{"formula": "TlSr2Cr2OsO12", "sg": "C2/c", "xc": "r2SCAN", "remark": "the magnetic order is undecided", "net spin moment [μ_B/atom]": 0.06}
{"formula": "La3Sb3N", "sg": "C2/m", "xc": "r²SCAN+rVV10", "net spin moment [μ_B/atom]": 0.00}
{"formula": "ordered W0.5Mo0.5B", "sg": "Pmc21", "xc": "r2SCAN", "net spin moment [μ_B/atom]": 0.00}
{"formula": "Ag2BiCu4O8", "sg": "P2/c", "xc": "r2SCAN", "net spin moment [μ_B/atom]": 0.00}
{"formula": "MgRu2OsGeSi3", "sg": "P-1", "xc": "r2SCAN", "net spin moment [μ_B/atom]": 0.00}
{"formula": "Ti2Si", "sg": "Fddd", "xc": "r2SCAN", "net spin moment [μ_B/atom]": 0.01}
{"formula": "Cd2Si3Se8", "sg": "P-4", "xc": "r2SCAN", "net spin moment [μ_B/atom]": 0.00}
{"formula": "NiSO4", "sg": "Cmcm", "xc": "r²SCAN+U", "net spin moment [μ_B/atom]": 0.00}
{"formula": "GaSbTe", "sg": "Pbam", "xc": "r²SCAN+D4", "net spin moment [μ_B/atom]": 0.00}
{"formula": "In6AlAs7", "sg": "R3", "xc": "r²SCAN+rVV10", "net spin moment [μ_B/atom]": 0.00}
{"formula": "GaAl15C4O16", "sg": "Pm", "xc": "r2SCAN", "net spin moment [μ_B/atom]": 0.00}
{"formula": "HfSiAs", "sg": "P4/nmm", "xc": "r2SCAN", "net spin moment [μ_B/atom]": 0.00}
{"formula": "LiLaH2O", "sg": "Pnma", "xc": "r2SCAN", "net spin moment [μ_B/atom]": 0.00}
{"formula": "Zr3Si2As4", "sg": "P4/nmm", "xc": "r2SCAN", "net spin moment [μ_B/atom]": 0.00}
{"formula": "BaSc3GeN2", "sg": "I4/mmm", "xc": "r2SCAN", "net spin moment [μ_B/atom]": 0.14}
{"formula": "Ac3MnSi5", "sg": "P-62m", "xc": "r2SCAN", "net spin moment [μ_B/atom]": 0.31}
{"formula": "CsY14Ni7Si7Cl14", "sg": "P-6", "xc": "r²SCAN+rVV10", "net spin moment [μ_B/atom]": 0.00}
{"formula": "Rb4Mg2S5", "sg": "P1", "xc": "r²SCAN+rVV10", "net spin moment [μ_B/atom]": 0.00}
{"formula": "Mg2Si2As3P", "sg": "C2", "xc": "r²SCANh", "net spin moment [μ_B/atom]": 0.00}
{"formula": "Nb2Au2C", "sg": "P-3m1", "xc": "r2SCAN", "net spin moment [μ_B/atom]": 0.00}
{"formula": "GdAsO3", "sg": "Pnma", "xc": "r2SCAN", "remark": "the magnetic order is undecided", "net spin moment [μ_B/atom]": 0.00}
{"formula": "Ba3SnTe4", "sg": "Cmm2", "xc": "HSE06", "net spin moment [μ_B/atom]": 0.00}
{"formula": "Cs3Ga6IrS12", "sg": "R3", "xc": "r2SCAN", "net spin moment [μ_B/atom]": 0.00}
{"formula": "Ni3Si8", "sg": "P-3m1", "xc": "r2SCAN", "net spin moment [μ_B/atom]": 0.00}
{"formula": "NiSnF6", "sg": "R-3", "xc": "r2SCAN", "net spin moment [μ_B/atom]": 0.00}
{"formula": "CsZn4SbTe3O16", "sg": "P-1", "xc": "PBEsol", "net spin moment [μ_B/atom]": 0.00}
{"formula": "ZnBeSe2", "sg": "Pmn21", "xc": "r2SCAN", "net spin moment [μ_B/atom]": 0.00}
{"formula": "Sr2LaAlO5", "sg": "C2", "xc": "HSE06", "net spin moment [μ_B/atom]": 0.00}
{"formula": "GeTa2O6", "sg": "C2/c", "xc": "r2SCAN", "net spin moment [μ_B/atom]": 0.00}
{"formula": "YCuI4", "sg": "P4/nbm", "xc": "r²SCAN+D4", "net spin moment [μ_B/atom]": 0.00}
{"formula": "Ba5PtAuAl18", "sg": "Cm", "xc": "r2SCAN", "net spin moment [μ_B/atom]": 0.00}
{"formula": "La3GaN", "sg": "Pm-3m", "xc": "r²SCAN+rVV10", "net spin moment [μ_B/atom]": 0.00}